DFT results

1. Li2AcBS4 in I-42m, (100) surface, 9.5 Å film: r2SCAN+D3(BJ)-ATM γ_surf 0.95 J m-2
2. ScGeO, (100) film, about 7 Å thick (on the ordered crystal's own axes): HSE06 WF 3.99 eV
3. Al₂O₉Sr₃Ta in P3̄m1, Al-site Ge, 1/6 substitution: r2SCAN+rVV10 density of states N(E) averaged over approximately E_F ± 0.4 eV 0.299 states/eV per atom
4. IrSiSr in P2₁3, (001) facet, film thickness 6.4 Å: r2SCAN average distance from each atom to its closest neighbor 2.509 Å, distance between the top and bottom atomic planes of the slab 5.338 Å, minimum atomic pair distance r_min 2.227 Å
5. Ba2Sr3Pd in Immm, (010) surface, 11.9 Å film: r2SCAN density of states N(E) averaged over approximately E_F ± 0.2 eV 0.962 states/eV per atom
6. Mo₆Nb₅Ti in Immm, neutral Mo vacancy defect (next to 7 Nb and 1 Ti), 24 atoms/cell: r2SCAN+rVV10 density of states N(E) averaged over approximately E_F ± 0.4 eV 0.920 states/eV per atom
7. Pd2AuBi in Fm-3m, (110) surface, 4.6 Å film: HISS WF 4.50 eV
8. KLiMgO₂ in C2/m, (110) facet, film thickness 9.5 Å: LDA (remark: doubtful: it includes the strain energy of another functional's geometry) γ_surf 1.35 J m-2
9. Pd₅Sn₇ in I4mm: HSE06 density of states N(E) averaged over approximately E_F ± 0.4 eV 0.296 states/eV per atom
10. Au₂Ga₂SnSr in P3̄m1: PET-OMat-S (machine-learned potential) formation energy from the elements -0.45 eV per atom
11. IrLaNSi in P4/nmm, Si-site Ga, 1/8 substitution: vdW-DF density of states N(E) averaged over approximately E_F ± 0.4 eV 0.337 states/eV per atom
12. Sr₄Te₃ in R3̄m: N12-SX calculated bandgap 0.00 eV
13. AlHfO₆Sr₂ in Fm3̄m, neutral Hf vacancy defect, 40 atoms/cell: PBEsol density of states N(E) averaged over approximately E_F ± 0.4 eV 0.815 states/eV per atom
14. ordered In₀.₅Al₀.₅P₀.₅Sb₀.₅ in R3m, (112̄0) facet, film thickness 8.4 Å: HSE06 calculated lowest direct band-gap energy E_dir 1.770 eV
15. ordered LaFeGe₀.₅Si₀.₅ in P4mm, neutral Fe vacancy defect, vs. pure elements, 24 atoms/cell: vdW-DF-C09 (remark: doubtful: it includes the strain energy of another functional's geometry) formation energy 1.08 eV
16. CdCu₃MgSi in P6₃mc: HSE03 calculated bandgap 0.00 eV
17. In₂Mg₅Sr in Immm, (010) facet, film thickness 8.7 Å: r2SCAN γ_surf 0.64 J m-2
18. Ta4Rh5In in P4/mmm, (110) surface, 6.1 Å film: WC WF 4.30 eV
19. Al₃CoNi₃Pt in Amm2: r2SCAN density of states N(E) averaged over approximately E_F ± 0.4 eV 0.648 states/eV per atom
20. Ru₂Ti₃W, (110)-oriented film, ~9 Å thick, outermost Ru replaced by Ir: r2SCAN WF 4.60 eV
21. GaAlNP in Pmn21: HISS calculated largest energy gap near the Fermi level 1.064 eV, calculated gap between the highest occupied and lowest unoccupied levels 1.064 eV
22. Hf4TaSb4 in I4/m: PBEsol mean atomic volume 23.2 Å³/atom
23. Zr6FeAs2 in P31m, Ga substituting for As, 1 in 6: mBEEF (remark: doubtful: it includes the strain energy of another functional's geometry) energy of substitution 1.59 eV
24. AlB2-type B₂Y in P6/mmm, Y-site K, 1/8 substitution: r2SCAN energy of substitution 5.30 eV